Relaxed structures from a DFT study of NiCp(NO) adsorbed on Ni/Si-terminated NiSi(111) precovered with 2.6 H per nm²

They can include metastable forms and reference structures, such as a clean host or a free molecule. Learned potentials proposed many of the starting structures, and made any amorphous part.

A slab (C5H8NNi43OSi48), relaxed in rev-vdW-DF2 with the first 51 atoms held:
106
Lattice="12.2077 0 0 -3.6401 9.4845 0 0 0 25" pbc="T T F"
Si 10.925 0.632 6
Si 5.643 3.794 6
Si 0.36 6.955 6
Ni 10.224 2.833 6.214
Ni 4.942 5.995 6.214
Ni -0.341 9.156 6.214
Si 5.426 0.475 6.349
Si 0.144 3.637 6.349
Si 7.069 6.798 6.349
Si 1.746 1.488 6.425
Si 8.671 4.65 6.425
Si 3.389 7.811 6.425
Ni 3.874 2.291 6.56
Ni -1.409 5.453 6.56
Ni 5.516 8.614 6.56
Si 8.455 1.331 6.774
Si 3.172 4.492 6.774
Si -2.11 7.654 6.774
Ni 6.365 2.25 7.511
Ni 1.083 5.412 7.511
Ni 8.008 8.573 7.511
Ni -0.119 1.743 7.78
Ni 6.806 4.905 7.78
Ni 1.523 8.066 7.78
Si 9.998 2.662 8.517
Si 4.716 5.824 8.517
Si -0.567 8.985 8.517
Ni 2.372 1.702 8.731
Ni 9.297 4.863 8.731
Ni 4.015 8.025 8.731
Si 6.102 0.357 8.942
Si 4.499 2.505 8.866
Si 0.82 3.518 8.942
Si -0.783 5.667 8.866
Si 7.745 6.68 8.942
Si 6.142 8.828 8.866
Ni 8.229 1.16 9.077
Ni 2.947 4.321 9.077
Ni -2.336 7.483 9.077
Si 0.603 0.2 9.291
Si 7.528 3.361 9.291
Si 2.246 6.522 9.291
Ni 10.721 1.119 10.028
Ni 5.438 4.28 10.028
Ni 0.156 7.441 10.028
Ni 4.236 0.612 10.296
Ni -1.046 3.773 10.296
Ni 5.879 6.934 10.296
Si 2.147 1.531 11.033
Si 9.072 4.692 11.033
Si 3.789 7.854 11.033
Ni 6.71 0.563 11.27
Ni 1.409 3.735 11.299
Ni 8.346 6.908 11.261
Si 8.863 1.351 11.422
Si 5.191 2.383 11.41
Si -1.711 7.704 11.402
Si 3.57 4.504 11.459
Si -0.135 5.571 11.455
Si 6.823 8.714 11.458
Ni 0.397 0.04 11.615
Ni 7.334 3.177 11.578
Ni 2.032 6.309 11.566
Si -0.328 2.216 11.773
Si 6.615 5.386 11.766
Si 1.319 8.523 11.762
Ni 9.778 3.151 12.585
Ni -0.792 9.463 12.582
Ni 4.447 6.258 12.731
Ni 3.365 2.539 12.778
Ni -2.038 5.823 12.795
Ni 4.934 8.918 12.82
Ni 5.844 2.455 13.598
Si 0.963 3.619 13.631
Si 6.552 0.195 13.652
Ni 0.39 5.787 13.706
Si 8.155 6.615 13.655
Ni 7.4 8.86 13.67
Ni 6.474 5.011 13.947
Si 2.522 6.611 13.894
Ni 1.036 8.236 13.937
Si 0.965 0.112 14.036
Si 9.484 1.191 14.003
Ni -0.582 1.927 13.96
Si 7.915 3.239 13.957
Si 4.4 4.205 14.016
Si -1.154 7.587 14.006
Si 4.246 0.974 14.251
Si -1.327 4.25 14.317
Si 5.808 7.305 14.306
N 2.336 2.952 14.528
O 3.169 3.988 15.197
Ni 1.252 1.798 15.619
H 3.931 1.061 15.713
H 10.443 4.321 15.755
H 5.448 7.376 15.767
H 8.292 9.252 16.873
H 10.947 2.283 17.011
C 0.306 0.663 17.079
C -0.222 2.003 17.158
C 1.704 0.711 17.385
C 0.855 2.873 17.442
H -1.258 9.346 17.414
H 0.808 3.957 17.516
C 2.048 2.076 17.561
H 3.049 2.468 17.727

A slab (C5H8NNi43OSi48), relaxed in rev-vdW-DF2 with the first 51 atoms held:
106
Lattice="12.2077 0 0 -3.6401 9.4845 0 0 0 25" pbc="T T F"
Si 10.925 0.632 6
Si 5.643 3.794 6
Si 0.36 6.955 6
Ni 10.224 2.833 6.214
Ni 4.942 5.995 6.214
Ni -0.341 9.156 6.214
Si 5.426 0.475 6.349
Si 0.144 3.637 6.349
Si 7.069 6.798 6.349
Si 1.746 1.488 6.425
Si 8.671 4.65 6.425
Si 3.389 7.811 6.425
Ni 3.874 2.291 6.56
Ni -1.409 5.453 6.56
Ni 5.516 8.614 6.56
Si 8.455 1.331 6.774
Si 3.172 4.492 6.774
Si -2.11 7.654 6.774
Ni 6.365 2.25 7.511
Ni 1.083 5.412 7.511
Ni 8.008 8.573 7.511
Ni -0.119 1.743 7.78
Ni 6.806 4.905 7.78
Ni 1.523 8.066 7.78
Si 9.998 2.662 8.517
Si 4.716 5.824 8.517
Si -0.567 8.985 8.517
Ni 2.372 1.702 8.731
Ni 9.297 4.863 8.731
Ni 4.015 8.025 8.731
Si 6.102 0.357 8.942
Si 4.499 2.505 8.866
Si 0.82 3.518 8.942
Si -0.783 5.667 8.866
Si 7.745 6.68 8.942
Si 6.142 8.828 8.866
Ni 8.229 1.16 9.077
Ni 2.947 4.321 9.077
Ni -2.336 7.483 9.077
Si 0.603 0.2 9.291
Si 7.528 3.361 9.291
Si 2.246 6.522 9.291
Ni 10.721 1.119 10.028
Ni 5.438 4.28 10.028
Ni 0.156 7.441 10.028
Ni 4.236 0.612 10.296
Ni -1.046 3.773 10.296
Ni 5.879 6.934 10.296
Si 2.147 1.531 11.033
Si 9.072 4.692 11.033
Si 3.789 7.854 11.033
Ni 8.351 6.91 11.232
Ni 6.711 0.569 11.293
Ni 1.414 3.745 11.3
Si 8.861 1.348 11.435
Si 5.189 2.384 11.39
Si 3.572 4.539 11.434
Si -1.722 7.665 11.388
Si -0.132 5.562 11.459
Si 6.823 8.713 11.476
Ni 0.391 0.033 11.611
Ni 7.313 3.206 11.645
Ni 2.026 6.312 11.557
Si -0.312 2.218 11.772
Si 6.623 5.404 11.758
Si 1.328 8.526 11.784
Ni -0.774 9.43 12.475
Ni 9.759 3.136 12.587
Ni 3.358 2.574 12.712
Ni 4.47 6.278 12.732
Ni -2.031 5.792 12.809
Ni 4.941 8.916 12.838
Ni 5.737 2.341 13.62
Si 1.001 3.571 13.648
Si 8.185 6.672 13.608
Si 6.52 0.143 13.669
Ni 0.408 5.759 13.696
Ni 7.427 8.872 13.707
Ni -0.526 1.858 13.934
Si 4.443 4.227 13.938
Ni 6.562 4.944 13.934
Si 2.52 6.643 13.87
Si 1.047 0.105 14.043
Si 7.854 2.968 13.995
Si -1.159 7.572 14.006
Ni 1.01 8.257 13.978
Si 9.524 1.167 14.063
Si 3.999 0.945 14.28
Si -1.291 4.173 14.306
Si 5.838 7.295 14.307
N 2.416 2.981 14.543
H 7.751 4.331 14.943
O 3.231 4.073 15.136
Ni 2.187 1.456 15.662
H 10.5 4.216 15.754
H 5.502 7.323 15.773
H -3.03 8.911 16.905
C 1.232 0.293 17.122
H -0.337 8.896 17.219
C 2.657 0.283 17.296
C 0.766 1.629 17.34
H -0.266 1.963 17.267
C 3.064 1.619 17.608
C 1.897 2.439 17.622
H 4.084 1.955 17.778
H 1.889 3.518 17.756

A slab (C5H8NNi43OSi48), relaxed in rev-vdW-DF2 with the first 51 atoms held:
106
Lattice="12.2077 0 0 -3.6401 9.4845 0 0 0 25" pbc="T T F"
Si 10.925 0.632 6
Si 5.643 3.794 6
Si 0.36 6.955 6
Ni 10.224 2.833 6.214
Ni 4.942 5.995 6.214
Ni -0.341 9.156 6.214
Si 5.426 0.475 6.349
Si 0.144 3.637 6.349
Si 7.069 6.798 6.349
Si 1.746 1.488 6.425
Si 8.671 4.65 6.425
Si 3.389 7.811 6.425
Ni 3.874 2.291 6.56
Ni -1.409 5.453 6.56
Ni 5.516 8.614 6.56
Si 8.455 1.331 6.774
Si 3.172 4.492 6.774
Si -2.11 7.654 6.774
Ni 6.365 2.25 7.511
Ni 1.083 5.412 7.511
Ni 8.008 8.573 7.511
Ni -0.119 1.743 7.78
Ni 6.806 4.905 7.78
Ni 1.523 8.066 7.78
Si 9.998 2.662 8.517
Si 4.716 5.824 8.517
Si -0.567 8.985 8.517
Ni 2.372 1.702 8.731
Ni 9.297 4.863 8.731
Ni 4.015 8.025 8.731
Si 6.102 0.357 8.942
Si 4.499 2.505 8.866
Si 0.82 3.518 8.942
Si -0.783 5.667 8.866
Si 7.745 6.68 8.942
Si 6.142 8.828 8.866
Ni 8.229 1.16 9.077
Ni 2.947 4.321 9.077
Ni -2.336 7.483 9.077
Si 0.603 0.2 9.291
Si 7.528 3.361 9.291
Si 2.246 6.522 9.291
Ni 10.721 1.119 10.028
Ni 5.438 4.28 10.028
Ni 0.156 7.441 10.028
Ni 4.236 0.612 10.296
Ni -1.046 3.773 10.296
Ni 5.879 6.934 10.296
Si 2.147 1.531 11.033
Si 9.072 4.692 11.033
Si 3.789 7.854 11.033
Ni 8.355 6.892 11.248
Ni 6.711 0.565 11.277
Ni 1.399 3.733 11.31
Si 8.867 1.344 11.445
Si 5.178 2.376 11.43
Si 3.548 4.494 11.385
Si -0.136 5.55 11.425
Si -1.705 7.678 11.427
Ni 7.323 3.143 11.533
Si 6.804 8.703 11.468
Ni 0.387 0.008 11.603
Ni 2.019 6.32 11.557
Si -0.317 2.205 11.77
Si 6.629 5.377 11.795
Si 1.321 8.538 11.769
Ni 4.495 6.288 12.491
Ni -0.793 9.449 12.595
Ni 9.789 3.103 12.664
Ni 3.277 2.589 12.781
Ni -2.026 5.785 12.806
Ni 4.928 8.969 12.862
Ni 5.813 2.481 13.631
Ni 0.425 5.737 13.582
Si 8.172 6.604 13.646
Si 6.516 0.228 13.685
Ni 7.365 8.784 13.712
Si 7.875 3.45 13.826
Si 4.364 4.283 13.819
Si 2.578 6.498 13.878
Ni 1.106 8.199 13.945
Ni -0.359 1.841 13.965
Si 1.371 3.51 14.025
Ni 6.408 5.113 14.022
Si -1.07 7.52 14.025
Si -2.702 9.448 14.004
Si 9.629 1.164 14.088
Si 4.14 0.989 14.275
Si -1.068 4.13 14.264
Si 5.655 7.284 14.273
N 3.213 5.12 14.916
H 9.075 1.415 15.471
O 2.225 4.168 15.458
H 3.727 1.04 15.724
H -1.526 4.186 15.702
Ni 4.804 5.895 15.908
H 7.317 5.21 17.059
H 6.469 7.789 17.156
C 6.309 5.535 17.303
C 5.85 6.911 17.33
H 5.217 3.621 17.696
C 5.214 4.707 17.657
C 4.475 6.911 17.734
C 4.084 5.554 17.903
H 3.842 7.785 17.857
H 3.078 5.207 18.126

A slab (C5H8NNi43OSi48), relaxed in rev-vdW-DF2 with the first 51 atoms held:
106
Lattice="12.2077 0 0 -3.6401 9.4845 0 0 0 25" pbc="T T F"
Si 10.925 0.632 6
Si 5.643 3.794 6
Si 0.36 6.955 6
Ni 10.224 2.833 6.214
Ni 4.942 5.995 6.214
Ni -0.341 9.156 6.214
Si 5.426 0.475 6.349
Si 0.144 3.637 6.349
Si 7.069 6.798 6.349
Si 1.746 1.488 6.425
Si 8.671 4.65 6.425
Si 3.389 7.811 6.425
Ni 3.874 2.291 6.56
Ni -1.409 5.453 6.56
Ni 5.516 8.614 6.56
Si 8.455 1.331 6.774
Si 3.172 4.492 6.774
Si -2.11 7.654 6.774
Ni 6.365 2.25 7.511
Ni 1.083 5.412 7.511
Ni 8.008 8.573 7.511
Ni -0.119 1.743 7.78
Ni 6.806 4.905 7.78
Ni 1.523 8.066 7.78
Si 9.998 2.662 8.517
Si 4.716 5.824 8.517
Si -0.567 8.985 8.517
Ni 2.372 1.702 8.731
Ni 9.297 4.863 8.731
Ni 4.015 8.025 8.731
Si 6.102 0.357 8.942
Si 4.499 2.505 8.866
Si 0.82 3.518 8.942
Si -0.783 5.667 8.866
Si 7.745 6.68 8.942
Si 6.142 8.828 8.866
Ni 8.229 1.16 9.077
Ni 2.947 4.321 9.077
Ni -2.336 7.483 9.077
Si 0.603 0.2 9.291
Si 7.528 3.361 9.291
Si 2.246 6.522 9.291
Ni 10.721 1.119 10.028
Ni 5.438 4.28 10.028
Ni 0.156 7.441 10.028
Ni 4.236 0.612 10.296
Ni -1.046 3.773 10.296
Ni 5.879 6.934 10.296
Si 2.147 1.531 11.033
Si 9.072 4.692 11.033
Si 3.789 7.854 11.033
Ni 6.701 0.578 11.245
Ni 1.426 3.728 11.28
Ni 8.34 6.902 11.322
Si 8.848 1.377 11.39
Si 3.584 4.511 11.435
Si -0.099 5.551 11.411
Si -1.717 7.675 11.435
Si 6.782 8.708 11.434
Si 5.166 2.39 11.471
Ni 0.367 0.007 11.584
Ni 7.311 3.185 11.601
Ni 2.044 6.338 11.58
Si 1.336 8.547 11.748
Si -0.328 2.219 11.791
Si 6.597 5.376 11.774
Ni 9.762 3.145 12.595
Ni 4.523 6.306 12.567
Ni -0.812 9.416 12.68
Ni 3.275 2.624 12.842
Ni -1.975 5.758 12.76
Ni 4.849 8.979 12.79
Ni 0.54 5.612 13.611
Ni 7.189 9.007 13.622
Si 6.502 0.328 13.654
Ni 5.725 2.549 13.692
Si 1.226 3.388 13.672
Si 8.258 6.705 13.784
Si 0.9 0.129 13.859
Ni 1.237 8.146 13.913
Si 9.367 1.278 13.975
Ni -0.593 1.887 13.982
Si 7.853 3.267 13.983
Si 4.257 4.392 14.028
Ni 6.467 5.074 13.98
Si 2.643 6.342 13.955
Si -0.86 7.342 14.047
Si 5.774 7.331 14.242
Si 4.134 0.962 14.288
Si -1.144 4.185 14.277
N 9.122 8.018 14.82
O -1.761 7.55 15.46
H -1.562 4.297 15.722
H 5.299 7.359 15.676
H 3.785 0.979 15.752
Ni 8.315 9.442 15.812
H 10.791 2.397 16.806
H 9.339 0.119 17.079
C 11.183 1.422 17.083
C 10.405 0.222 17.268
H 1.163 1.838 17.428
C 0.332 1.137 17.457
C 7.641 8.686 17.693
C -3.241 9.248 17.799
H 7.377 7.646 17.873
H -2.342 8.695 18.057

A slab (C5H8NNi43OSi48), relaxed in rev-vdW-DF2 with the first 51 atoms held:
106
Lattice="12.2077 0 0 -3.6401 9.4845 0 0 0 25" pbc="T T F"
Si 10.925 0.632 6
Si 5.643 3.794 6
Si 0.36 6.955 6
Ni 10.224 2.833 6.214
Ni 4.942 5.995 6.214
Ni -0.341 9.156 6.214
Si 5.426 0.475 6.349
Si 0.144 3.637 6.349
Si 7.069 6.798 6.349
Si 1.746 1.488 6.425
Si 8.671 4.65 6.425
Si 3.389 7.811 6.425
Ni 3.874 2.291 6.56
Ni -1.409 5.453 6.56
Ni 5.516 8.614 6.56
Si 8.455 1.331 6.774
Si 3.172 4.492 6.774
Si -2.11 7.654 6.774
Ni 6.365 2.25 7.511
Ni 1.083 5.412 7.511
Ni 8.008 8.573 7.511
Ni -0.119 1.743 7.78
Ni 6.806 4.905 7.78
Ni 1.523 8.066 7.78
Si 9.998 2.662 8.517
Si 4.716 5.824 8.517
Si -0.567 8.985 8.517
Ni 2.372 1.702 8.731
Ni 9.297 4.863 8.731
Ni 4.015 8.025 8.731
Si 6.102 0.357 8.942
Si 4.499 2.505 8.866
Si 0.82 3.518 8.942
Si -0.783 5.667 8.866
Si 7.745 6.68 8.942
Si 6.142 8.828 8.866
Ni 8.229 1.16 9.077
Ni 2.947 4.321 9.077
Ni -2.336 7.483 9.077
Si 0.603 0.2 9.291
Si 7.528 3.361 9.291
Si 2.246 6.522 9.291
Ni 10.721 1.119 10.028
Ni 5.438 4.28 10.028
Ni 0.156 7.441 10.028
Ni 4.236 0.612 10.296
Ni -1.046 3.773 10.296
Ni 5.879 6.934 10.296
Si 2.147 1.531 11.033
Si 9.072 4.692 11.033
Si 3.789 7.854 11.033
Ni 6.704 0.564 11.263
Ni 1.422 3.757 11.278
Ni 8.338 6.905 11.276
Si 8.853 1.341 11.435
Si 5.186 2.379 11.426
Si 3.58 4.539 11.433
Si -1.724 7.663 11.394
Si 6.82 8.714 11.449
Si -0.127 5.566 11.461
Ni 0.401 0.031 11.599
Ni 7.315 3.158 11.558
Ni 2.032 6.316 11.557
Si -0.281 2.223 11.745
Si 6.61 5.377 11.773
Si 1.331 8.53 11.788
Ni -0.77 9.438 12.485
Ni 3.354 2.581 12.731
Ni 9.718 3.094 12.666
Ni 4.442 6.3 12.73
Ni -2.028 5.78 12.812
Ni 4.94 8.944 12.818
Si 0.995 3.567 13.627
Si 6.537 0.2 13.657
Ni 5.785 2.425 13.668
Ni 0.406 5.765 13.7
Si 8.155 6.586 13.666
Ni 7.467 8.836 13.651
Ni -0.503 1.838 13.882
Si 7.831 3.396 13.872
Si 2.507 6.684 13.87
Si 1.056 0.108 14.05
Si 4.381 4.248 13.962
Ni 6.409 5.099 13.966
Si -1.152 7.572 13.987
Ni 1.011 8.291 13.982
Si 9.576 1.085 14.135
Si 4.034 0.978 14.29
Si -1.286 4.162 14.319
Si 5.8 7.387 14.318
N 2.389 2.98 14.554
O 3.18 4.088 15.159
H 8.976 1.283 15.508
Ni 2.201 1.452 15.669
H 10.537 4.187 15.775
H 5.417 7.475 15.773
H -2.766 8.739 16.901
C 1.373 0.198 17.115
H -0.333 1.663 17.207
C 2.78 0.373 17.335
C 0.731 1.466 17.308
H -0.106 9.076 17.291
C 3.003 1.753 17.637
C 1.739 2.416 17.611
H 1.589 3.486 17.732
H 3.965 2.221 17.824

A slab (C5H8NNi43OSi48), relaxed in rev-vdW-DF2 with the first 51 atoms held:
106
Lattice="12.2077 0 0 -3.6401 9.4845 0 0 0 27.5" pbc="T T F"
Si 10.925 0.632 6
Si 5.643 3.794 6
Si 0.36 6.955 6
Ni 10.224 2.833 6.214
Ni 4.942 5.995 6.214
Ni -0.341 9.156 6.214
Si 5.426 0.475 6.349
Si 0.144 3.637 6.349
Si 7.069 6.798 6.349
Si 1.746 1.488 6.425
Si 8.671 4.65 6.425
Si 3.389 7.811 6.425
Ni 3.874 2.291 6.56
Ni -1.409 5.453 6.56
Ni 5.516 8.614 6.56
Si 8.455 1.331 6.774
Si 3.172 4.492 6.774
Si -2.11 7.654 6.774
Ni 6.365 2.25 7.511
Ni 1.083 5.412 7.511
Ni 8.008 8.573 7.511
Ni -0.119 1.743 7.78
Ni 6.806 4.905 7.78
Ni 1.523 8.066 7.78
Si 9.998 2.662 8.517
Si 4.716 5.824 8.517
Si -0.567 8.985 8.517
Ni 2.372 1.702 8.731
Ni 9.297 4.863 8.731
Ni 4.015 8.025 8.731
Si 6.102 0.357 8.942
Si 4.499 2.505 8.866
Si 0.82 3.518 8.942
Si -0.783 5.667 8.866
Si 7.745 6.68 8.942
Si 6.142 8.828 8.866
Ni 8.229 1.16 9.077
Ni 2.947 4.321 9.077
Ni -2.336 7.483 9.077
Si 0.603 0.2 9.291
Si 7.528 3.361 9.291
Si 2.246 6.522 9.291
Ni 10.721 1.119 10.028
Ni 5.438 4.28 10.028
Ni 0.156 7.441 10.028
Ni 4.236 0.612 10.296
Ni -1.046 3.773 10.296
Ni 5.879 6.934 10.296
Si 2.147 1.531 11.033
Si 9.072 4.692 11.033
Si 3.789 7.854 11.033
Ni 6.703 0.568 11.268
Ni 1.42 3.729 11.268
Ni 8.345 6.891 11.265
Si 8.855 1.352 11.429
Si 3.572 4.515 11.428
Si -1.711 7.675 11.428
Si 5.162 2.384 11.466
Si -0.122 5.546 11.468
Si 6.803 8.707 11.465
Ni 0.381 0.01 11.583
Ni 7.307 3.172 11.585
Ni 2.024 6.333 11.585
Si -0.319 2.218 11.765
Si 6.604 5.379 11.766
Si 1.324 8.541 11.766
Ni 9.772 3.133 12.585
Ni 4.489 6.296 12.588
Ni -0.79 9.458 12.582
Ni 3.271 2.617 12.834
Ni -2.013 5.78 12.837
Ni 4.913 8.941 12.835
Si 6.512 0.254 13.669
Ni 5.738 2.493 13.676
Si 1.231 3.416 13.67
Ni 0.454 5.655 13.679
Si 8.15 6.58 13.657
Ni 7.38 8.818 13.675
Si 0.946 0.035 13.938
Ni -0.499 1.826 13.93
Si 7.868 3.198 13.947
Ni 6.425 4.989 13.932
Si 2.585 6.361 13.946
Ni 1.142 8.15 13.93
Si 9.513 1.194 14.009
Si 4.23 4.355 14.007
Si -1.055 7.52 14.011
Si 4.135 0.948 14.275
Si -1.145 4.107 14.273
Si 5.778 7.273 14.279
H 3.728 0.961 15.724
H -1.551 4.12 15.724
H 5.383 7.285 15.731
H 9.189 6.157 16.382
H 8.305 8.695 16.761
C 9.178 6.701 17.326
C 8.711 8.038 17.527
C 9.591 6.181 18.591
Ni 7.552 6.699 18.657
H 9.98 5.183 18.773
N 6.052 6.151 18.874
C 8.839 8.343 18.917
O 4.956 5.759 18.996
H 8.555 9.277 19.393
C 9.382 7.196 19.573
H -2.624 7.106 20.637

A slab (C5H8NNi43OSi48), relaxed in rev-vdW-DF2 with the first 51 atoms held:
106
Lattice="12.2077 0 0 -3.6401 9.4845 0 0 0 27.5" pbc="T T F"
Si 10.925 0.632 6
Si 5.643 3.794 6
Si 0.36 6.955 6
Ni 10.224 2.833 6.214
Ni 4.942 5.995 6.214
Ni -0.341 9.156 6.214
Si 5.426 0.475 6.349
Si 0.144 3.637 6.349
Si 7.069 6.798 6.349
Si 1.746 1.488 6.425
Si 8.671 4.65 6.425
Si 3.389 7.811 6.425
Ni 3.874 2.291 6.56
Ni -1.409 5.453 6.56
Ni 5.516 8.614 6.56
Si 8.455 1.331 6.774
Si 3.172 4.492 6.774
Si -2.11 7.654 6.774
Ni 6.365 2.25 7.511
Ni 1.083 5.412 7.511
Ni 8.008 8.573 7.511
Ni -0.119 1.743 7.78
Ni 6.806 4.905 7.78
Ni 1.523 8.066 7.78
Si 9.998 2.662 8.517
Si 4.716 5.824 8.517
Si -0.567 8.985 8.517
Ni 2.372 1.702 8.731
Ni 9.297 4.863 8.731
Ni 4.015 8.025 8.731
Si 6.102 0.357 8.942
Si 4.499 2.505 8.866
Si 0.82 3.518 8.942
Si -0.783 5.667 8.866
Si 7.745 6.68 8.942
Si 6.142 8.828 8.866
Ni 8.229 1.16 9.077
Ni 2.947 4.321 9.077
Ni -2.336 7.483 9.077
Si 0.603 0.2 9.291
Si 7.528 3.361 9.291
Si 2.246 6.522 9.291
Ni 10.721 1.119 10.028
Ni 5.438 4.28 10.028
Ni 0.156 7.441 10.028
Ni 4.236 0.612 10.296
Ni -1.046 3.773 10.296
Ni 5.879 6.934 10.296
Si 2.147 1.531 11.033
Si 9.072 4.692 11.033
Si 3.789 7.854 11.033
Ni 6.703 0.568 11.269
Ni 1.421 3.73 11.267
Ni 8.348 6.891 11.267
Si 8.855 1.349 11.428
Si 3.571 4.513 11.425
Si -1.709 7.675 11.428
Si 5.161 2.384 11.461
Si -0.12 5.545 11.466
Si 6.805 8.706 11.466
Ni 0.383 0.01 11.584
Ni 7.307 3.171 11.583
Ni 2.025 6.333 11.584
Si -0.316 2.218 11.765
Si 6.61 5.381 11.76
Si 1.324 8.541 11.766
Ni 9.778 3.131 12.579
Ni 4.493 6.293 12.582
Ni -0.789 9.456 12.584
Ni 3.272 2.612 12.833
Ni -2.01 5.776 12.834
Ni 4.915 8.937 12.835
Si 6.516 0.248 13.672
Ni 5.742 2.486 13.668
Si 1.234 3.413 13.671
Ni 0.457 5.651 13.677
Si 8.16 6.575 13.671
Ni 7.383 8.814 13.676
Si 0.946 0.028 13.947
Ni -0.495 1.822 13.928
Si 7.874 3.184 13.938
Ni 6.431 4.981 13.92
Si 2.588 6.355 13.944
Ni 1.145 8.146 13.93
Si 9.517 1.191 14.008
Si 4.233 4.348 13.993
Si -1.05 7.515 14.007
Si 4.14 0.945 14.278
Si -1.145 4.104 14.273
Si 5.784 7.265 14.273
H 3.738 0.965 15.728
H -1.555 4.118 15.722
H 5.388 7.277 15.726
H 6.519 4.403 16.596
H 4.048 5.412 17.069
C 5.968 4.332 17.531
C 4.662 4.861 17.779
C 6.43 3.712 18.732
H 7.393 3.227 18.868
C 4.32 4.569 19.135
Ni 6.062 5.755 19.061
N 6.739 7.148 19.503
H 3.4 4.853 19.637
C 5.413 3.86 19.724
O 7.257 8.152 19.811
H 5.466 3.508 20.75

A slab (H3Ni42Si48), relaxed in rev-vdW-DF2 with the first 51 atoms held:
93
Lattice="12.2077 0 0 -3.6401 9.4845 0 0 0 25" pbc="T T F"
Si 10.925 0.632 6
Si 5.643 3.794 6
Si 0.36 6.955 6
Ni 10.224 2.833 6.214
Ni 4.942 5.995 6.214
Ni -0.341 9.156 6.214
Si 5.426 0.475 6.349
Si 0.144 3.637 6.349
Si 7.069 6.798 6.349
Si 1.746 1.488 6.425
Si 8.671 4.65 6.425
Si 3.389 7.811 6.425
Ni 3.874 2.291 6.56
Ni -1.409 5.453 6.56
Ni 5.516 8.614 6.56
Si 8.455 1.331 6.774
Si 3.172 4.492 6.774
Si -2.11 7.654 6.774
Ni 6.365 2.25 7.511
Ni 1.083 5.412 7.511
Ni 8.008 8.573 7.511
Ni -0.119 1.743 7.78
Ni 6.806 4.905 7.78
Ni 1.523 8.066 7.78
Si 9.998 2.662 8.517
Si 4.716 5.824 8.517
Si -0.567 8.985 8.517
Ni 2.372 1.702 8.731
Ni 9.297 4.863 8.731
Ni 4.015 8.025 8.731
Si 6.102 0.357 8.942
Si 4.499 2.505 8.866
Si 0.82 3.518 8.942
Si -0.783 5.667 8.866
Si 7.745 6.68 8.942
Si 6.142 8.828 8.866
Ni 8.229 1.16 9.077
Ni 2.947 4.321 9.077
Ni -2.336 7.483 9.077
Si 0.603 0.2 9.291
Si 7.528 3.361 9.291
Si 2.246 6.522 9.291
Ni 10.721 1.119 10.028
Ni 5.438 4.28 10.028
Ni 0.156 7.441 10.028
Ni 4.236 0.612 10.296
Ni -1.046 3.773 10.296
Ni 5.879 6.934 10.296
Si 2.147 1.531 11.033
Si 9.072 4.692 11.033
Si 3.789 7.854 11.033
Ni 6.703 0.568 11.268
Ni 1.421 3.73 11.268
Ni 8.346 6.891 11.268
Si 8.855 1.351 11.427
Si 3.572 4.513 11.427
Si -1.71 7.674 11.428
Si 5.162 2.384 11.465
Si -0.12 5.545 11.466
Si 6.804 8.707 11.465
Ni 0.382 0.01 11.583
Ni 7.308 3.171 11.584
Ni 2.025 6.333 11.584
Si -0.318 2.218 11.764
Si 6.607 5.379 11.764
Si 1.325 8.541 11.763
Ni 9.774 3.133 12.584
Ni 4.49 6.294 12.585
Ni -0.792 9.456 12.584
Ni 3.271 2.614 12.833
Ni -2.012 5.776 12.834
Ni 4.914 8.938 12.834
Si 6.514 0.249 13.667
Ni 5.741 2.489 13.673
Si 1.233 3.413 13.668
Ni 0.457 5.652 13.675
Si 8.156 6.574 13.667
Ni 7.382 8.813 13.674
Si 0.944 0.032 13.943
Ni -0.497 1.824 13.928
Si 7.87 3.195 13.943
Ni 6.426 4.985 13.927
Si 2.586 6.358 13.944
Ni 1.143 8.148 13.926
Si 9.515 1.192 14.004
Si 4.231 4.351 14.004
Si -1.052 7.515 14.005
Si 4.138 0.945 14.274
Si -1.144 4.107 14.272
Si 5.78 7.268 14.272
H 3.735 0.964 15.723
H -1.548 4.117 15.722
H 5.378 7.278 15.722
